Computed values

Calculations on a (101̄0)-oriented GaAl₂P₃ surface (P31m) (17.3-Å-thick slab) with HSEsol yield an electron affinity χ of 3.7 eV.

Calculations on a thin (112̄0)-oriented layer of MgCu₂Se₂ (about 8 Å thick, orientation given in the ordered crystal's axes, with sulfur in place of the outermost selenium) with DFT-LDA yield an electron affinity χ of 4.3 eV.

With HSE06+D3, we obtain for a 2D sheet of Sn₂TeS₆ (P3̄1m) (thickness of 2 layers) an electron affinity χ of 4.7 eV.

Calculations on a 2D sheet of GeS with GGA-PBEsol (remark: doubtful) yield an electron affinity χ of 4.1 eV.

With vdW-DF3-opt2, we obtain for a 2D sheet of AuHS (Aem2) (thickness of 3 layers) an electron affinity χ of 3.2 eV.

With DFT-LDA, we obtain for a (112̄0)-oriented NaGeP surface (P6₃mc) (10.9-Å-thick slab) an electron affinity χ of 3.4 eV.

Calculations on a (100)-oriented CsO₃ surface (P2₁/c) (11.6-Å-thick slab) with SOGGA yield an electron affinity χ of 3.4 eV.

Calculations on a (112̄0)-oriented LiBa₂AgP₂ surface (P6̄m2) (8.9-Å-thick slab) with HSE yield an electron affinity χ of 2.1 eV.

With GGA-PBEsol, we obtain for a (112̄0)-oriented GaAlPAs surface (P3m1) (3.9-Å-thick slab) an electron affinity χ of 3.8 eV.

Calculations on a Pt_{Se} (q = 0) center (site 3 of 4) in a sheet of Hf₂PtSe₄Te₂ (cell size N_atoms = 27) with HSE yield an electron affinity χ of 4.7 eV.

With r2SCAN+rVV10, we obtain for the (100) surface of RuAsSe (P21) (11.2 Å film) an electron affinity χ of 5.0 eV.

With HSEsol, we obtain for a Sb_{S} center in a sheet of SnS₂ (1 in every 24 substituted) (remark: doubtful) an electron affinity χ of 6.0 eV.